DFT results

Calculations on an O atom (bonded to 4 In; 3.44 Å from the defect) at an O vacancy (charge 0; the missing O was bonded to 3 In and 2 Zn; nearest metals In at 1.5 Å, In at 2.3 Å, In at 2.4 Å, Zn at 2.4 Å and Zn at 2.5 Å) in amorphous phase of In-Ga-Zn-O with 4:1:1 cation stoichiometry with HSE06 on r²SCAN geometries (remark: such values missed their lab check; a learned potential made the glass) yield a ¹⁷O NMR quadrupolar coupling parameter C_Q of 2.56 MHz.